| Crystal | Case | Method | Remark | Result |
|---|---|---|---|---|
| a-SiO₂–Ga₃Cu interface | - | r2SCAN with HSE06 band edges | a learned potential made the glass; doubtful | Schottky barrier to the valence band 5.156 eV |
| cubic InP (110) covered by C-type Lu₂O₃ (110) | - | r2SCAN+rVV10 with HSE06 band edges | - | valence-band offset (Lu₂O₃ minus InP) -1.89 eV; conduction-band offset (Lu₂O₃ minus InP) 2.44 eV |
| YNi3 on GaN(000-1) | - | r2SCAN | - | interfacial energy σ 1.02 J/m2 |
| interfacial N occupying the Si site in the C54-TiSi₂(010)/Si(001) contact | 1.35×10¹⁴ cm⁻² | r2SCAN | another sort of site lies lower; a nearly equal site gives another shift; an idealized interface; this method failed its lab check | n-type SBH modulation by the interfacial dopant, relative to the undoped contact 0.26 eV |